1. N₂TaZr in No. 174: GGA-PBE density 10.20 g/cm³, mean distance to the nearest neighbour 2.173 Å, lattice constant a 5.325 Å, lattice constant c 5.972 Å, mean distance from the Zr site to its first shell of neighbours 2.202 Å